{"formula": "Si(100)-(2×1):H with one H on each dimer atom", "case": "etch step F2(g) → F (on a further Si) + F (on the site's own Si and its neighbour Si), with the surface's Si-Si parted (the first reaction of F2 near the Si-H end group's bond of (*Si)2(*SiH)SiH), 1.18 nm² slab cell", "xc": "r2SCAN+rVV10", "ΔZPE of reaction (separated reactants → product) [eV]": 0.07}
{"formula": "gaseous CF2I⁻", "case": "singlet, anion of: difluoroiodomethyl radical", "xc": "ωB97X-D3(BJ)", "harmonic normal-mode frequency no. 1 of 6 counted from the lowest [cm^-1]": 75, "harmonic normal-mode frequency no. 2 of 6 counted from the lowest [cm^-1]": 145, "harmonic normal-mode frequency no. 3 of 6 counted from the lowest [cm^-1]": 301, "harmonic normal-mode frequency no. 4 of 6 counted from the lowest [cm^-1]": 640, "harmonic normal-mode frequency no. 5 of 6 counted from the lowest [cm^-1]": 1025, "harmonic normal-mode frequency no. 6 of 6 counted from the lowest [cm^-1]": 1128}
{"formula": "HCO* dissociation to CH* + O* on the CoSi2(110) surface exposing both Co and Si", "xc": "RPBE//rev-vdW-DF2", "remark": "not checked against measurements", "reaction energy with each species adsorbed separately [eV]": -1.47}
{"formula": "CO adsorbed on Mo(110)", "case": "slab cell with a surface area of 1.12 nm²", "xc": "rev-vdW-DF2", "E_ads per adsorbate at 12.5 nm⁻² (average, negative = bound) [eV]": -1.70, "E_ads per adsorbate at 14.3 nm⁻² (average, negative = bound) [eV]": -1.64}
{"formula": "dried amorphous SiO2, with strained, exposed Si and 1.4 free OH per nm²", "case": "reaction O-H* + Hf(NEtMe)4 → O-Hf(NEtMe)3* + HNEtMe (Hf(NEtMe)4 = tetrakis(ethylmethylamido)hafnium), 1.45 nm² cell, gas at 10 Pa", "xc": "transition-state theory on ωB97M-V//r2SCAN+rVV10", "remark": "r2SCAN+rVV10 missed its lab check on sticking probabilities; no saddle was found; one patch of a glass that a learned potential made; the path is probably at a poor site; the slab has a lower form; with estimated vibrations", "log10 of the net rate per site in s⁻¹ at 150 °C, ignoring competing reactions": -5.8, "log10 of the net rate per site in s⁻¹ at 250 °C, ignoring competing reactions": -1.6, "log10 of the net rate per site in s⁻¹ at 350 °C, ignoring competing reactions": 1.2, "log10 of the net rate per site in s⁻¹ at 450 °C, ignoring competing reactions": 3.0}
{"formula": "polar orthorhombic (Pca21) Hf0.5Zr0.5O2 with Yb on 18.8% of the cation sites and compensating vacancies on 4.69% of the O sites", "case": "stress-free, one quasi-random Hf13Zr13Yb6O61 cell", "xc": "DFT-r2SCAN", "remark": "not checked against measurements; the polar phase is strongly distorted", "average high-frequency dielectric constant ε∞": 4.64}
{"formula": "the reaction CH3CHC* → CH2CHC* + H* on Ni/Si-terminated NiSi(010) (axes b < a < c)", "xc": "r2SCAN+rVV10//rev-vdW-DF2", "remark": "the same calculation in rev-vdW-DF2 missed its lab check", "activation energy (Ea) relative to the adsorbed reactant state [eV]": 0.90}
{"formula": "P21/c HfO2 with 12.5% of the cations replaced by Nd, charge-balanced by O vacancies at 3.12% site concentration", "case": "stress-free, Hf28Nd4O62 SQS supercell, one configuration", "xc": "DFT-r2SCAN", "remark": "not checked against measurements", "shortest pseudocubic lattice parameter [Å]": 5.182, "intermediate axis length of the pseudocubic unit cell [Å]": 5.229, "longest cell edge in the pseudocubic setting [Å]": 5.342}
{"formula": "molybdenum adatom on freestanding polycrystalline-type graphene with a 21.8° tilt grain boundary of pentagon-heptagon (5-7) dislocations", "xc": "RPBE on r2SCAN+rVV10 geometries", "remark": "not checked against measurements; assumes that the spin changes freely", "barrier to cross the sheet from its landing position [eV]": 3.66}
{"formula": "gas-phase reaction La(Me-amd)3 → La(Me-amd)2 + Me-amd", "case": "Me-amd: N,N'-dimethylacetamidinato", "xc": "PBE0-D3(BJ)", "remark": "not checked against measurements", "DH_298 (bond dissociation enthalpy) [kJ/mol]": 430.1, "entropy of reaction at 298 K and 1 bar [J/(mol K)]": 170}
{"formula": "W(110) (clean surface)", "case": "reaction [C5H14NSi]* + AlEt3 → Et* + [C5H14NSi]AlEt2* (AlEt3 = triethylaluminium) at a full inhibitor layer of (dimethylamino)trimethylsilane (bound by SiMe3(NMe2) → SiC5H14N* + ½ H2; 2.0 per nm²), 10 Pa gas pressure, 1.48 nm² cell", "xc": "transition-state theory on optB88-vdW//r2SCAN+rVV10", "remark": "not checked against measurements; with estimated vibrations", "log10(k/s⁻¹) from the adsorbed state at 250 °C": -7.3}
{"formula": "amorphous Al2O3 with 7.2 OH per nm²", "case": "reaction O-H* + Hf(NMe2)4 → O-Hf(NMe2)3* + HNMe2 (Hf(NMe2)4 = tetrakis(dimethylamido)hafnium) at a full inhibitor layer of aniline (bound by aniline + OH* → C6H6N* + H2O; 4.5 per nm²), 1.11 nm² cell, gas at 10 Pa", "xc": "transition-state theory on HSE06-D3(BJ)//r2SCAN+rVV10", "remark": "not checked against measurements; from a constrained structure, not a true saddle; one patch of a glass that a learned potential made; the slab has a lower form; with estimated vibrations", "log10(k/s⁻¹) from the adsorbed state at 250 °C": -86.6}
{"formula": "[Cu(C2H7NO)(OH)](aq)", "case": "linear, singlet, ligand bound by 1 amine N, protonated at alcohol O; ligand, in any protonation state: ethanolamine", "xc": "B3LYP-D4/C-PCM with no outer waters", "O–H distance for the bond involving the most positive hydrogen atom [Å]": 0.968, "vibrational ZPE [kJ/mol]": 295.3, "ligancy of Cu": 2}
{"formula": "IGZO (InGaZnO4)", "sg": "P2/m", "case": "defect pair of Ga on the Zn site and an O self-interstitial (Ga_Zn–O_i), Ga and Zn ordered in rows, charge 0, spin 1/2, about C1 symmetry, nucleus: In with 6 O at 2.15 to 2.23 Å, 3.49 Å from the atom with the most spin", "xc": "DD-PBE0 on HSE06 geometries", "remark": "this charge is never the stable one; the isotropic part lacks core polarization", "isotropic part of the ¹¹⁵In hyperfine interaction [MHz]": 2.63, "anisotropic ¹¹⁵In hyperfine interaction constant b (A∥ = a + 2b) [MHz]": 0.35}
{"formula": "formation of TiCl2* and N(CH3)2* from Ti(N(CH3)2)Cl2* on TiN(100) terminated by both N and Ti atoms", "xc": "rev-vdW-DF2", "remark": "this method puts whole depositions too far uphill", "reaction energy with each species adsorbed separately [eV]": 0.99}
{"formula": "molybdenum disilicide (MoSi2)", "sg": "I4/mmm", "case": "free-standing (101) slab, 0.59 nm thick,, 6-atomic-layer slab, both surfaces Si-terminated, unrelaxed spacing of 0.99 Å to the subsurface Mo layer, ordered O adlayer (7.4 atoms/nm²) on the top surface, T = 300 K, transport along [010]", "xc": "DFT-r2SCAN", "remark": "not checked against measurements", "ballistic conductance per unit width for a Fermi level shift of -0.2 eV [G₀/nm]": 4.81, "ballistic conductance per unit width for a Fermi level shift of -0.1 eV [G₀/nm]": 6.14, "ballistic conductance per unit width for a Fermi level shift of +0.1 eV [G₀/nm]": 4.16, "ballistic conductance per unit width for a Fermi level shift of +0.2 eV [G₀/nm]": 3.42}
{"formula": "tantalum nitride (TaN)", "sg": "P-6m2", "case": "free-standing (10-10) slab, 1.27 nm thick,, 10-atomic-layer slab, asymmetrically terminated, topmost layer Ta", "xc": "RPBE on rescaled r2SCAN geometries", "remark": "this method missed its lab check on elements' work functions", "mean work function φ (upper and lower surfaces) [eV]": 5.19}
{"formula": "Ru(0001) (clean surface)", "case": "reaction Ru(EtCp)2 → C14H17Ru* + H* (by C-H scission; Ru(EtCp)2 = bis(ethylcyclopentadienyl)ruthenium) at a full inhibitor layer of bis(dimethylamino)dimethylsilane (bound by SiMe2(NMe2)2 → SiC6H17N2* + ½ H2; 1.9 per nm²), less one molecule per cell,, in-plane cell area 1.57 nm²", "xc": "r2SCAN+rVV10", "remark": "an unconfirmed saddle", "QTAIM charge of the reacting Ru atom at the transition state [e]": 0.07, "QTAIM charge of the reacting C atom at the transition state [e]": -0.32, "QTAIM charge of the reacting H atom at the transition state [e]": -0.03}
{"formula": "P42/nmc-phase HfO2 whose cation sites are 6.25% In and whose O sites are 1.56% vacant, the vacancies compensating the dopant", "case": "epitaxially strained to the (001) plane of the polar phase at -2% biaxial strain, in its own lowest-energy orientation, single Hf30In2O63 SQS", "xc": "DFT-PBEsol", "remark": "not checked against measurements; the tetragonal cell is distorted, and is tetragonal only on average", "shortest pseudocubic lattice parameter [Å]": 4.927, "intermediate axis length of the pseudocubic unit cell [Å]": 5.126, "longest cell edge in the pseudocubic setting [Å]": 5.134}
{"formula": "single hydrogen atom at an oxygen vacancy site in a-In2O3", "xc": "DD-PBE0", "remark": "a learned potential made the glass; not checked against measurements; only 7 of 21 sites gave a value; leaves out sites that trap nothing; some of its traps are shallow in r2SCAN, and may ionise in a larger cell", "standard deviation of the (+1/-1) charge transition level over sites [eV]": 0.12, "SD of the (+1/-1) CTL over sites, with any downhill hop taken in both charge states [eV]": 0.16}
{"formula": "amorphous In-Ga-Zn oxide (In:Ga:Zn = 1:3:6)", "case": "In atom (neighbours O at 2.03, 2.13, 2.23 and 2.26 Å; nearest metal Zn at 2.82 Å; 2.15 Å from the defect) with the most spin in its sphere at an O vacancy (charge +1; the missing O was bonded to 1 In, 1 Ga and 1 Zn; nearest metals In at 2.1 Å, Ga at 2.2 Å, Zn at 2.4 Å, Zn at 3.2 Å and Ga at 3.2 Å)", "xc": "LAK on r2SCAN geometries", "remark": "a learned potential made the glass; it may ionize in a larger cell; this form is never the stable one in HSE06", "spin-up minus spin-down s-electron count in the atomic PAW sphere [electrons]": 0.153, "np↑ − np↓ within the atomic PAW sphere [electrons]": 0.092, "local d spin magnetization in the PAW sphere [electrons]": -0.003}
{"formula": "the gas-phase reaction BiH2(OSiMe3) → BiH2 + OSiMe3", "xc": "PBE0-D3(BJ)", "remark": "not checked against measurements", "DH_298 (bond dissociation enthalpy) [kJ/mol]": 283.9, "entropy of reaction at 298 K and 1 bar [J/(mol K)]": 162}
{"formula": "titanium disilicide (TiSi2)", "sg": "Fddd", "case": "substitutional Mo impurity at the Ti site (MoTi), cell axes in order of increasing length a, b, c", "xc": "LAK + defect scattering theory", "remark": "not checked against measurements", "orientationally averaged specific residual resistivity (dilute limit) [μΩ cm per at.%]": 7.21}
{"formula": "two-atom system of uncharged Be and Re in free space", "case": "lowest-energy spin-unrestricted solution found", "xc": "scalar-relativistic r2SCAN", "spin-squared expectation value ⟨S²⟩ at 1.6 Å": 3.95, "spin-squared expectation value ⟨S²⟩ at 1.8 Å": 4.07, "spin-squared expectation value ⟨S²⟩ at 2 Å": 8.81}
{"formula": "Cu(111) (clean surface)", "case": "reaction HfCp(NMe2)3 → C11H22HfN3* + H* (by C-H scission; HfCp(NMe2)3 = (cyclopentadienyl)tris(dimethylamido)hafnium) at a full inhibitor layer of acetic acid (bound by AcOH → C2H3O2* + ½ H2; 6.7 per nm²), in-plane cell area 1.48 nm²", "xc": "r2SCAN+rVV10", "remark": "the inhibitors move aside, over an unknown barrier", "QTAIM charge of the reacting Cu atom at the transition state [e]": 0.20, "QTAIM charge of the reacting C atom at the transition state [e]": 0.58, "QTAIM charge of the reacting H atom at the transition state [e]": -0.19}
{"formula": "bare Ir(111) slab", "case": "surface Ir atom (bonded to 9 Ir, and to C of the adsorbate; 0.2 Å above the adsorbate-free surface's top heavy atom; one of 2 alike) beside intact adsorbed aniline, surface coverage 0.98 nm⁻²", "xc": "r2SCAN ΔSCF on r2SCAN+rVV10 geometries", "remark": "its lab check passed, but had no case like this", "iridium 4f7/2 electron binding energy below the Fermi level after calibration against a single experimental peak [eV]": 60.41, "Ir 4f7/2 core-level shift with respect to the substrate line [eV]": -0.40, "Ir 4f7/2 BE shift from the substrate line (initial-state part only) [eV]": -0.50, "final-state term of ΔEB(Ir 4f7/2) relative to the substrate peak [eV]": 0.10}
{"formula": "two-atom system of uncharged O and Ba in free space", "case": "head-on impact, CM-frame energies, lowest electronic state obtained", "xc": "scalar-relativistic CCSD(T)", "remark": "not checked against measurements", "distance of closest approach at 1 eV [Å]": 1.449, "distance of closest approach at 3 eV [Å]": 1.402, "distance of closest approach at 10 eV [Å]": 1.293, "distance of closest approach at 30 eV [Å]": 1.137, "distance of closest approach at 100 eV [Å]": 0.927, "distance of closest approach at 300 eV [Å]": 0.704}
{"formula": "wurtzite GaN with Zn on 8.33% of the cation sites and Hf on 8.33% of the cation sites", "case": "(0001) film at -2% biaxial strain, one quasi-random Ga40Zn4Hf4N48 cell", "xc": "DFT-r2SCAN", "remark": "the same calculation in r2SCAN+rVV10 missed its lab check", "electronic dielectric constant in the basal plane": 5.53, "high-frequency dielectric constant parallel to the c axis": 5.88}
{"formula": "the gas-phase dissociative ionization e⁻ + AsH → As + H⁺ + 2 e⁻", "xc": "r2SCAN-D4//ωB97X-D3(BJ)", "remark": "not checked against measurements", "0 K thermochemical limit for the reaction [eV]": 16.44}
{"formula": "Si3Ge (P-4m2) with P on 2.08% of the Si sites (7.5×10²⁰ cm⁻³)", "case": "ordered alloy, periodic array of neutral dopants, site beside 4 Si, at the undoped r2SCAN lattice, site symmetry -42m, no spin-orbit coupling", "xc": "DFT-r2SCAN", "remark": "not checked against measurements; another form is close in energy, and other methods may prefer it", "energy of the conduction valley at 0.33 of the way from Γ to Z relative to the band edge (undoped host) [eV]": 0.189, "change on doping in the energy of the conduction valley at 0.33 of the way from Γ to Z relative to the band edge [eV]": -0.032}
{"formula": "bare RuAl(110)", "case": "Al atom (bonded to 2 C, and to 2 Ru of the surface) of intact adsorbed AlHMe2, coverage 1.00 per nm²", "xc": "r2SCAN ΔSCF on r2SCAN+rVV10 geometries", "remark": "not checked against measurements; partly dissociated, with a bond stretched by over 18%; at best metastable, as a reacted form is lower", "core-level Al 2p3/2 binding-energy shift (relative to Al bonded to H and 2 C in gaseous AlHMe2, after adding the adsorbate-free surface's work function) [eV]": -3.25, "initial-state part of the Al 2p3/2 shift (relative to Al bonded to H and 2 C in gaseous AlHMe2, after adding the adsorbate-free surface's work function) [eV]": -0.12, "final-state (screening) part of the Al 2p3/2 shift (relative to Al bonded to H and 2 C in gaseous AlHMe2, after adding the adsorbate-free surface's work function) [eV]": -3.13}
{"formula": "Si–Ge bond cleavage in Si(GeH3)(OH)2-GeH3 (a cluster model of SiGe) by HF2⁻ in aqueous solution", "case": "3 extra explicit H2O, [etchant] = 1 M, associative pathway", "xc": "ωB97M-V/C-PCM//B3LYP-D4", "remark": "this method missed its lab check; the change with temperature is unreliable; ωB97M-V's barriers for Ge and SiGe are far above those from measured etch rates", "log10 k (Eyring, per bond, k in s⁻¹, 80 °C, 1 M etchant)": 3.7}